{"formula": "baddeleyite (ZrO2)", "case": "complex of Ga replacing Zr and an O vacancy, charge 0, spin 1/2, on the O site with 3 Zr at a mean 2.09 Å, about C1 symmetry, nucleus: Zr with 6 O at 2.04 to 2.28 Å, 3.48 Å from the atom with the most spin", "xc": "DFT-HSE06", "remark": "not checked against measurements; this charge is never the stable one", "⁹¹Zr quadrupole coupling constant CQ [MHz]": -52.1, "EFG asymmetry (Vxx − Vyy)/Vzz": 0.60}